According to r2SCAN+D3(BJ), a two-dimensional (2D) nanosheet of WMo3ReS10 [Cm] (1-layer) has a cleavage energy Ecl of 0.45 J/m^2.
At the r2SCAN+D3(BJ) level, a two-dimensional (2D) nanosheet of Hf2Zr2SnS10 [C2/m] (2 monolayers) shows a cleavage energy Ecl of 0.35 J/m^2.
According to r2SCAN+rVV10, a sheet of Ni5SnSe2 [I4/mmm] (2 layers) has a cleavage energy Ecl of 0.50 J/m^2.
At the r2SCAN+D3(BJ) level, a sheet of Bi2Sb4SeTe8 [Cm] (2 layers) shows a cleavage energy Ecl of 0.31 J/m^2.